Q: What does HSE06 give for a boron-on-nitrogen antisite defect (B_{N}) in h-BN (at the measured lattice, charge -1, spin 1/2, about C3v symmetry, nucleus: B with 3 N at 1.46 Å, 2.93 Å from the atom with the most spin, mean of 3 alike) (remark: in a test radical the isotropic part was over 25% off the all-electron value)?
A: The A(¹¹B) principal value (smallest in magnitude) is 0.40 MHz, the boron-11 HFC principal value (second largest in magnitude) is -0.94 MHz, the principal ¹¹B hyperfine coupling constant with the largest absolute value is 2.31 MHz and the core-polarization contribution to the ¹¹B isotropic hyperfine coupling constant is -1.68 MHz.